Simulation summary

formula	case	functional	remark	result
isolated slab of 10 cation layers cleaved from bulk α-Ga2O3 (corundum, R-3c) along the (10-10) plane	3 adsorbed H2O per face per 67 Å² surface unit cell, indices based on a 5.0 × 5.0 × 13.4 Å unit cell	r2SCAN+rVV10	not checked against measurements	mean bond length in cation plane 1 from each surface, averaged over both sides 1.945 Å; mean bond length in cation plane 2 from each surface, averaged over both sides 1.973 Å; mean bond length in cation plane 3 from each surface, averaged over both sides 1.976 Å; mean bond length in cation plane 4 from each surface, averaged over both sides 1.986 Å; mean bond length in cation plane 5 from each surface, averaged over both sides 1.983 Å
unsupported 2-cation-layer Hf0.5Zr0.5O2 (101) slab cleaved from the tetragonal P42/nmc phase	indices based on a 3.6 × 3.6 × 5.2 Å unit cell, alternating Hf/Zr layers, 4 substitution(s) of 2 F for one O per 45 Å² on each side	r2SCAN+rVV10	not checked against measurements; the film left that phase as it relaxed, and what it became depends on the search	mean cation–anion bond length in cation layer 1 (numbered from the higher-vacuum-level side) 2.086 Å; mean cation–anion bond length in cation layer 2 (numbered from the higher-vacuum-level side) 2.085 Å